Computed values

## barium tin titanium oxide Ba2SnTiO6 [P4mm]
r2SCAN meta-GGA results
remark: doubtful
directional harmonic mean hole mass ⟨1/m_h*⟩⁻¹: 1.158 m₀

## Al2AsP [R3m]
PBE+D3 results
directional harmonic mean hole mass ⟨1/m_h*⟩⁻¹: 0.278 m₀
G_Hill: 43.16 GPa
polycrystalline Young's modulus (Hill): 108.8 GPa
second-order elastic constant C11: 141.3 GPa
second-order elastic constant C12: 47.09 GPa

## magnesium cadmium zinc oxide Mg2CdZnO4 [Pm]
r2SCAN meta-GGA results
remark: doubtful
directional harmonic mean hole mass ⟨1/m_h*⟩⁻¹: 0.994 m₀

## MoS2Se2W [P-6m2], -0.75% biaxial strain in the (0001) plane
GFN1-xTB (tight binding) results
remark: doubtful
directional harmonic mean hole mass ⟨1/m_h*⟩⁻¹: 1.087 m₀

## S7SeW4 [Cm], -1.2% biaxial strain in the (100) plane
PBE+D3(BJ) results
directional harmonic mean hole mass ⟨1/m_h*⟩⁻¹: 0.711 m₀
elastic strain energy: 5.042 meV atom⁻¹
⟨σ_∥⟩ (tension positive): -3.686 GPa

## W2MoO9 [P-3m1], +1.6% uniaxial strain along [0001], other dimensions held
DFT (PBE) results
remark: doubtful: the gap is so narrow that the bands may be inverted
directional harmonic mean hole mass ⟨1/m_h*⟩⁻¹: 1.712 m₀

## NiSnCl6 [R3]
DFT-LDA results
remark: doubtful
directional harmonic mean hole mass ⟨1/m_h*⟩⁻¹: 4.872 m₀

## cubic BAs [F-43m], at 3 GPa
MS2 results
directional harmonic mean hole mass ⟨1/m_h*⟩⁻¹: 0.256 m₀

## hafnium zirconium oxide Hf3ZrO8 [P-4m2]
DFT-LDA results
remark: doubtful
directional harmonic mean hole mass ⟨1/m_h*⟩⁻¹: 1.148 m₀

## Cs2I6LiSb [Fm-3m], -1.5% biaxial strain in the (001) plane
r2SCAN meta-GGA results
directional harmonic mean hole mass ⟨1/m_h*⟩⁻¹: 0.877 m₀
elastic strain energy: 1.760 meV atom⁻¹
⟨σ_∥⟩ (tension positive): -0.457 GPa

## lead lanthanum scandium oxide PbLaScO4 [I4mm], +1.5% uniaxial strain along [001]
DFT (PBE) results
directional harmonic mean hole mass ⟨1/m_h*⟩⁻¹: 0.814 m₀

## Mo2S3Se [P3m1], -2% uniaxial strain along [0001]
PBE+D3(BJ) results
directional harmonic mean hole mass ⟨1/m_h*⟩⁻¹: 0.685 m₀
elastic strain energy: 1.888 meV atom⁻¹
applied uniaxial stress (σ > 0 for tension): -1.551 GPa

## yttrium hafnium zirconium oxide Y2HfZrO7 [Cm], on the lattice of Y2HfGeO7
LAK results
remark: doubtful
directional harmonic mean hole mass ⟨1/m_h*⟩⁻¹: 1.857 m₀

## indium aluminum phosphide InAl3P4 [R3m], +1.5% biaxial strain in the (10-10) plane, other dimensions held
WC results
directional harmonic mean hole mass ⟨1/m_h*⟩⁻¹: 0.333 m₀
elastic strain energy: 5.772 meV atom⁻¹
⟨σ_∥⟩ (tension positive): 2.715 GPa

## sodium copper oxide Na3CuO3 [P42/mnm], +1.5% biaxial strain in the (110) plane, other dimensions held
DFT (PBEsol) results
remark: doubtful
directional harmonic mean hole mass ⟨1/m_h*⟩⁻¹: 8.359 m₀

## AlB7N8 [Cm], at 4 GPa
DFT-LDA results
remark: doubtful
directional harmonic mean hole mass ⟨1/m_h*⟩⁻¹: 1.083 m₀

## SiS2 [C2]
DFT (PBE) results
directional harmonic mean hole mass ⟨1/m_h*⟩⁻¹: 1.530 m₀

## scandium indium gallium nitride ScIn2GaN4 [Cmmm]
DFT (PBE) results
remark: doubtful
directional harmonic mean hole mass ⟨1/m_h*⟩⁻¹: 0.555 m₀

## Al3PAsBi [Imm2]
DFT (PBEsol) results
remark: doubtful
directional harmonic mean hole mass ⟨1/m_h*⟩⁻¹: 0.168 m₀

## GeO6Ti2 [C2]
AM05 results
remark: doubtful
directional harmonic mean hole mass ⟨1/m_h*⟩⁻¹: 2.789 m₀

## GeN4OSeSi3 [P1]
DFT (PBE) results
remark: doubtful
directional harmonic mean hole mass ⟨1/m_h*⟩⁻¹: 1.967 m₀

## hafnium zirconium oxide HfZr3O8 [C2/m]
DFT (PBE) results
remark: doubtful
directional harmonic mean hole mass ⟨1/m_h*⟩⁻¹: 0.714 m₀

## HfZrO4 (hafnium zirconate) [Pc], -1.5% biaxial strain in the (001) plane, other dimensions held
DFT (PBEsol) results
directional harmonic mean hole mass ⟨1/m_h*⟩⁻¹: 2.111 m₀
elastic strain energy: 9.527 meV atom⁻¹
⟨σ_∥⟩ (tension positive): -9.007 GPa

## TeI2 (tellurium(II) iodide) [P42/mnm]
DFT-LDA results
directional harmonic mean hole mass ⟨1/m_h*⟩⁻¹: 0.582 m₀

## GaPSe4 [I-4], -1.2% biaxial strain in the (001) plane
RPBE results
remark: doubtful
directional harmonic mean hole mass ⟨1/m_h*⟩⁻¹: 0.954 m₀

## GeO6Si2 [C222]
DFT (PBEsol) results
remark: doubtful
directional harmonic mean hole mass ⟨1/m_h*⟩⁻¹: 2.992 m₀

## BaHfO6SrZr [P2/m], at 4 GPa
SCAN results
directional harmonic mean hole mass ⟨1/m_h*⟩⁻¹: 1.236 m₀

## HfSiGeO6 [P2]
DFT-LDA results
remark: doubtful
directional harmonic mean hole mass ⟨1/m_h*⟩⁻¹: 2.488 m₀

## Mo2O12TeW [P4], -2.25% biaxial strain in the (100) plane
DFT (PBEsol) results
remark: doubtful
directional harmonic mean hole mass ⟨1/m_h*⟩⁻¹: 1.749 m₀

## Al3AsP2 [P3m1], +2.4% biaxial strain in the (0001) plane, other dimensions held
DFT-LDA results
directional harmonic mean hole mass ⟨1/m_h*⟩⁻¹: 0.291 m₀
elastic strain energy: 14.89 meV atom⁻¹
⟨σ_∥⟩ (tension positive): 4.544 GPa

## cubic GeO3Ti
revPBE results
remark: doubtful
directional harmonic mean hole mass ⟨1/m_h*⟩⁻¹: 1.495 m₀

## CaZnPt2F12 [P-1]
DFT (PBE) results
remark: doubtful
directional harmonic mean hole mass ⟨1/m_h*⟩⁻¹: 4.801 m₀